crystal	space group	system	theory	remark	result
WZ aluminium arsenide	-	native aluminum interstitial (Alᵢ)	r2SCAN with HSE06 band edges	further charges may be stable	(+1/+2) CTL above the VBM 0.60 eV; (+1/+2) CTL below the CBM 1.79 eV; (0/+1) CTL above the VBM 2.35 eV; (0/+1) CTL below the CBM 0.04 eV
3C-carborundum	-	hydrogen–vacancy complex (Hᵢ–V(Si))	HSE06	v_Si–H_i can rearrange into a lower defect; v_Si can rearrange into a lower defect	complex binding energy (energy cost of separating the pair) for E_F = E_v + E_g/2 3.71 eV; complex binding energy (energy cost of separating the pair) for n-type limit, E_F = E_c 3.70 eV; complex binding energy (energy cost of separating the pair) for neutral defects 4.82 eV
CaH2P2O7	C2/c	H vacancy	r2SCAN with HSE06 band edges	further charges may be stable	(-1/0) CTL above the VBM 1.83 eV; (-1/0) CTL below the CBM 5.87 eV
scheelite-type KTcO4	I41/a	Cl on O's site	r2SCAN with HSE06 band edges	-	(0/+1) CTL above the VBM 2.83 eV; (0/+1) CTL below the CBM 1.94 eV; (-1/0) CTL above the VBM 4.41 eV; (-1/0) CTL below the CBM 0.36 eV
Li₅TaO₅	C2/m	tantalum monovacancy (V(Ta)), at the defect's most favorable μ limit	r2SCAN with HSE06 band edges	further charges may be stable	defect formation energy E^f for a mid-gap Fermi level 3.98 eV
chalcopyrite silver selenogallate	-	(110) face, Se termination above AgGa, from the bulk band edges	HSE06	-	ionisation energy 6.03 eV
baddeleyite-type hafnium(IV) oxide	-	hydrogen–vacancy complex (Hᵢ–V(O))	HSE06	-	complex binding energy (energy cost of separating the pair) for V(O) (q = +2) + Hᵢ (q = +1) -> (V(O)–Hᵢ) (q = +3) -0.24 eV; complex binding energy (energy cost of separating the pair) for V(O) (q = 0) + Hᵢ (q = -1) -> (V(O)–Hᵢ) (q = -1) 0.75 eV; complex binding energy (energy cost of separating the pair) for V(O) (q = -1) + Hᵢ (q = -1) -> (V(O)–Hᵢ) (q = -2) 0.64 eV
BiSb2Te3	P-3m1	neutral Te vacancy, site 2d at 1/3 2/3 0.06, Te-rich	r2SCAN+rVV10	-	ΔE_f without atomic relaxation 1.78 eV; total moment difference (final − initial) 0.0 μB